O3 on aminated m-HfO2(001) with 3.8 nm⁻² of bridging NH2 and 3.8 nm⁻² of bridging OH, coverage 0.95 per nm², reacted: split into O2H (with H from the surface, on Hf) and NOH2 (with NH2 from the surface, unbound), 1 O-O bond opened by HSE06-D3//r2SCAN+rVV10 (remark: not checked against measurements; the surface is metastable, as it has a lower form; other products may be lower) → reactive adsorption energy from the gas (negative if exothermic) -1.23 eV
amorphous InGaZnO_x (In/Ga/Zn molar ratio 1/3/2), In atom (bonded to 6 O; 3.00 Å from the defect) at interstitial H (charge +1; as a hydroxyl; nearest metals Ga at 2.4 Å, Zn at 2.5 Å, Ga at 2.9 Å, In at 3.0 Å and In at 3.0 Å) by HSE06 on r2SCAN geometries (remark: such values missed their lab check, which had only other elements; a learned potential made the glass) → quadrupole coupling C_Q of ¹¹⁵In 326 MHz
reaction Al(acac)(CH3)* → Al(acac)* + CH3* on Mo(321), acac: acetylacetonate by rev-vdW-DF2 (remark: this method puts whole depositions too far uphill) → reaction energy (each species adsorbed separately) -0.58 eV
hydrogen interstitial near the interface of nitrided SiO2 on polar 4H-SiC surfaces, 4.9 Å into the 4H-SiC from interface 1, the Si face, (0001), of 4H-SiC against nitrided SiO2, bonded to 1 C + 1 Si at charge +1, bonded to 2 Si at charge -1 by TASK (remark: one site in one model; its depth differs with its charge; the same calculation in HSE06 missed its lab check) → transition level above valence band of 4H-SiC (+1/-1) 1.64 eV